Calculated properties

Crystal & System & Method & Remark & Result \\
\hline
hydroxylated monoclinic HfO2(-111), with 2.3 terminal OH and 2.3 bridging OH per nm² & reaction O-H* + MoF6 → O-MoF5* + HF (with that O pulled off the surface), 1.31 nm² cell & ωB97M-V//r²SCAN+rVV10 & not checked against measurements & reaction energy from the separated reactants to the separated products -3.01 eV \\
clean TiN(100) & reaction Mo(CO)6 → Mo(CO)5* + CO*, 1.16 nm² cell & rev-vdW-DF2//r²SCAN+rVV10 & not checked against measurements & adsorbed-product state energy with respect to the isolated reactants (with annealing of the surface) -1.81 eV \\
Si(110), with one H on each top Si atom & reaction Si-H* + HfCl4 → Si-HfCl3* + HCl, 1.25 nm² cell & ωB97M-V//r²SCAN+rVV10 & not checked against measurements & reaction energy from the separated reactants to the adsorbed products 1.37 eV; reaction energy from the separated reactants to the separated products 1.58 eV; E_des of the gaseous product 0.20 eV \\
amorphous SiO2 surface with an OH density of 4.1 nm⁻² & reaction O-H* + Ir(MeCp)(chd) → O-Ir(chd)* + MeCpH (Ir(MeCp)(chd) = (1,3-cyclohexadiene)(methylcyclopentadienyl)iridium), 1.45 nm² cell & r²SCAN+rVV10 & not checked against measurements; one patch of a glass that a learned potential made; the slab has a lower form & reaction energy from the separated reactants to the adsorbed products -0.41 eV; reaction energy from the separated reactants to the separated products 1.08 eV; E_des of the gaseous product 1.49 eV \\
pristine Cu(111) & reaction Ru(chd)(CO)3 → Ru(CO)3* + chd* (Ru(chd)(CO)3 = tricarbonyl(1,3-cyclohexadiene)ruthenium) at a full inhibitor layer of 3-hexyne (bound by hexyne → C6H9* + ½ H2; 2.7 per nm²), less one molecule per cell,, 1.48 nm² cell & rev-vdW-DF2//r²SCAN+rVV10 & not checked against measurements; the inhibitors move aside, over an unknown barrier & reaction energy from the separated reactants to the adsorbed products -0.65 eV \\
bare Ru(0001) & reaction [C5H7O2]* + HfCp2Me2 → Me* + [C5H7O2]Hf(C5H5)2Me* (HfCp2Me2 = bis(cyclopentadienyl)dimethylhafnium) at a full inhibitor layer of acetylacetone (enol) (bound by Hacac → C5H7O2* + ½ H2; 2.5 per nm²), less one molecule per cell,, 1.57 nm² cell & r²SCAN+rVV10 & not checked against measurements & reaction energy from the separated reactants to the adsorbed products -1.70 eV \\
pristine W(110) & reaction Hf(NMe2)4 → C8H23HfN4* + H* (by C-H scission; Hf(NMe2)4 = tetrakis(dimethylamido)hafnium) at a full inhibitor layer of acetone (bound by acetone → C3H5O* + ½ H2; 4.7 per nm²), 1.48 nm² cell & rev-vdW-DF2//r²SCAN+rVV10 & not checked against measurements; a product has no bond to the surface, and might desorb & reaction energy from the separated reactants to the adsorbed products 0.38 eV \\
amorphous WO3 with 4.1 OH per nm² (a model of tungsten's native oxide), carrying the product of Ru(PhEt)(Et-chd) → Ru(PhEt)* + Et-chd & reaction Ru(PhEt)* + H2 → RuH(PhEt·H)*, 1.46 nm² cell & rev-vdW-DF2//r²SCAN+rVV10 & not checked against measurements; its electronic state is in doubt; one patch of a glass that a learned potential made; the precursor's own reaction is doubtful & reaction energy from the separated reactants to the adsorbed products 0.10 eV \\
amorphous TiO2 with 4.1 OH per nm², carrying the product of Mo(C6H6)2 → Mo(C6H6)* + C6H6 & reaction Mo(C6H6)* + H2 → Mo(H2)* + C6H6 (with the co-reactant's H-H bond parted), 1.46 nm² cell & HSE06-D3(BJ)//r²SCAN+rVV10 & not checked against measurements; one patch of a glass that a learned potential made; the precursor's own reaction is doubtful & reaction energy from the separated reactants to the separated products 1.45 eV \\
β-Si3N4(0001) with 6.0 OH and 6.0 NH per nm², carrying the product of Ru(chd)(CO)3 → Ru(chd)(CO)2* + CO & reaction Ru(chd)(CO)2* + H2 → RuH(CO)2(chd·H)* (and then RuC8H10O2 leaves to the gas), 1.50 nm² cell & r²SCAN+rVV10 & not checked against measurements; the reference surface relaxed to a lower form; the slab has a lower form & reaction energy from the separated reactants to the adsorbed products -0.58 eV; reaction energy from the separated reactants to the separated products 0.21 eV; E_des of the gaseous product 0.79 eV \\
Si-OH/Ge-H-terminated Si0.5Ge0.5(100), every dimer having OH on its Si and H on its Ge, on alternate sides of the row & reaction O-[C3H9Si]* + MoCl5 → O-MoCl4* + [C3H9Si]Cl at a full inhibitor layer of (dimethylamino)trimethylsilane (bound by SiMe3(NMe2) + H* → SiC3H9* + C2H7N; 3.3 per nm²), 1.22 nm² cell & rev-vdW-DF2//r²SCAN+rVV10 & not checked against measurements; one random arrangement of the alloy & reaction energy from the separated reactants to the separated products -0.64 eV \\
bare TaN(100) (cubic, distorted) & reaction C2H3O2* + H2 → AcOH + H* at a full inhibitor layer of acetic acid (bound by AcOH → C2H3O2* + ½ H2; 5.2 per nm²), 1.54 nm² cell & RPBE//r²SCAN+rVV10 & r2SCAN+rVV10 missed its lab check on layers' densities and losses; a structure isn't fully relaxed; the ideal slab's distortion is peculiar to this cell & reaction energy from the separated reactants to the separated products 1.71 eV; E_des of the gaseous product 0.56 eV \\
amorphous Ta2O5 with 4.7 OH per nm², carrying the product of O-H* + Ru(acac)2(CO)2 → O-Ru(acac)(CO)2* + Hacac & reaction Ru(acac)(CO)2* + H2 → RuH(CO)2* + Hacac, 1.27 nm² cell & rev-vdW-DF2//r²SCAN+rVV10 & not checked against measurements; one patch of a glass that a learned potential made; the precursor's own reaction is doubtful; the reference surface relaxed to a lower form; the slab has a lower form & reaction energy from the separated reactants to the adsorbed products 0.31 eV; reaction energy from the separated reactants to the separated products 0.89 eV; E_des of the gaseous product 0.58 eV \\
hydroxylated rutile SnO2(110) carrying 4.7 terminal OH per nm² and 4.7 bridging OH per nm² & reaction O-H* + HfCl4 → O-HfCl3* + HCl at a full inhibitor layer of (dimethylamino)trimethylsilane (bound by SiMe3(NMe2) + H* → SiC3H9* + C2H7N; 2.3 per nm²), less one molecule per cell,, 1.29 nm² cell & optB88-vdW//r²SCAN+rVV10 & not checked against measurements; sensitive to the slab's thickness & reaction energy from the separated reactants to the adsorbed products -1.09 eV; reaction energy from the separated reactants to the separated products -0.90 eV \\
bare C54-TiSi2(001) & reaction [C2H5O]* + Hf(NMe2)4 → NMe2* + [C2H5O]Hf(NMe2)3 (Hf(NMe2)4 = tetrakis(dimethylamido)hafnium) at a full inhibitor layer of ethanol (bound by EtOH → C2H5O* + H*; 5.1 per nm²), 1.57 nm² cell & rev-vdW-DF2//r²SCAN+rVV10 & not checked against measurements; a surface atom is drawn up, over an unknown barrier; the slab has a lower form & reaction energy from the separated reactants to the separated products 0.11 eV \\
Co native oxide surface model: wurtzite CoO(0001), 5.7 OH/nm², all bridging & reaction Ru(EtCp)2 → C14H17Ru* + H* (by C-H scission, and then H2O leaves to the gas; Ru(EtCp)2 = bis(ethylcyclopentadienyl)ruthenium) at a full inhibitor layer of (dimethylamino)trimethylsilane (bound by SiMe3(NMe2) + H* → SiC3H9* + C2H7N; 2.8 per nm²), 1.40 nm² cell & rev-vdW-DF2//r²SCAN+rVV10 & not checked against measurements; this method nearly closes the oxide's gap & reaction energy from the separated reactants to the adsorbed products 1.33 eV; reaction energy from the separated reactants to the separated products 2.10 eV \\
pristine Co(0001) & reaction Ru(tmm)(CO)3 → Ru(tmm)(CO)2* + CO* (Ru(tmm)(CO)3 = tricarbonyl(trimethylenemethane)ruthenium) at a full inhibitor layer of butanal (bound by butanal → C4H7O* + ½ H2; 6.1 per nm²), less one molecule per cell,, 1.47 nm² cell & r²SCAN+rVV10 & not checked against measurements; a spectator ligand has slipped on or left its metal; the inhibitors move aside, over an unknown barrier; the reference layer relaxed to a lower form & reaction energy from the separated reactants to the adsorbed products 1.07 eV \\
clean NiAl(110) & reaction Ru(dmbd)(CO)3 → Ru(dmbd)(CO)2* + CO* (Ru(dmbd)(CO)3 = tricarbonyl(2,3-dimethylbutadiene)ruthenium), 0.92 nm² cell & r²SCAN+rVV10 & not checked against measurements & adsorbed-product state energy with respect to the isolated reactants (with annealing of the surface) -2.61 eV \\
amorphous Al2O3 with no terminating surface groups & reaction [C6H6N]* + Ru(tmm)(CO)3 → [C6H6N]Ru(tmm)(CO)2* + CO (Ru(tmm)(CO)3 = tricarbonyl(trimethylenemethane)ruthenium) at a full inhibitor layer of aniline (bound by aniline → C6H6N* + H*; 2.7 per nm²), less one molecule per cell,, 1.11 nm² cell & rev-vdW-DF2//r²SCAN+rVV10 & not checked against measurements; one patch of a glass that a learned potential made & reaction energy from the separated reactants to the adsorbed products 1.04 eV; reaction energy from the separated reactants to the separated products 1.40 eV \\
amorphous MoO3 with 4.1 OH/nm² (model of the native oxide on Mo) & reaction Hf(NMe2)4 → Hf(NMe2)3* + NMe2* (Hf(NMe2)4 = tetrakis(dimethylamido)hafnium) at a full inhibitor layer of butylphosphonic acid (bound by BuPO3H2 + OH* → PC4H10O3* + H2O; 3.4 per nm²), less one molecule per cell,, 1.46 nm² cell & HSE06-D3(BJ)//r²SCAN+rVV10 & not checked against measurements; a structure isn't fully relaxed; its electronic state is in doubt; one patch of a glass that a learned potential made; other bonds change too; the reference layer relaxed to a lower form & reaction energy from the separated reactants to the adsorbed products -1.95 eV \\
pristine Rh(111) & reaction Hf(NMe2)4 → Hf(NMe2)3* + NMe2* (Hf(NMe2)4 = tetrakis(dimethylamido)hafnium), 0.99 nm² cell & rev-vdW-DF2//r²SCAN+rVV10 & not checked against measurements; its electronic state is in doubt; r2SCAN+rVV10's magnetism here may be an artefact & reaction energy from the separated reactants to the adsorbed products -2.60 eV \\